First-principles data

Ti3CoIr2Rh3Al3 in Imm2, orthorhombic was studied in optB88-vdW (remark: doubtful: it includes the strain energy of another functional's geometry), where its energy of mixing from TiIrRhAl and TiCoRhAl in the I-4m2 structure equals 6.384 meV/atom.